DFT results

According to revTPSS, Li2O (lithia) (Pn-3m) has a theoretical minimum direct energy gap of 3.224 eV. At the GW (G₀W₀@PBE) level, parascandolaite (potassium magnesium trifluoride) (+1% (110) biaxial strain, out-of-plane dimension fixed) shows a theoretical minimum direct energy gap of 11.23 eV. At the PBE0@PBE level, MgSnO3 (Pm-3m) shows a theoretical minimum direct energy gap of 4.415 eV. According to DFT-r2SCAN, ordered Si0.5Ge0.5O2 (P21/c) (under biaxial strain of +0.75% in the (001) plane) has a theoretical minimum direct energy gap of 3.781 eV. According to HSE06@PBE, Al3P2As (Imm2) (uniaxial [001] strain of -2.25%) has a theoretical minimum direct energy gap of 2.278 eV. According to GLLB-SC, Zr3Ge3N8 (C2) (+1% (100) biaxial strain, out-of-plane dimension fixed) has a theoretical minimum direct energy gap of 3.424 eV. At the revTPSS level, ordered Mg0.375Zn0.625S (Pm) (+2% (100) biaxial strain, out-of-plane dimension fixed) shows a theoretical minimum direct energy gap of 2.369 eV. At the DFT-HSE06 level, AgAlCl2Br2 (Cm) shows a theoretical minimum direct energy gap of 3.869 eV.